Calculated properties

Task: estimate the r2SCAN result for Hg_Zn in trigonal Ag1 Ba3 Sr3 Zn2 in P31m, no. 157 (1 in 6).
Answer: electronic DOS in a window of about ±0.4 eV centered on the Fermi energy 1.165 states/eV per atom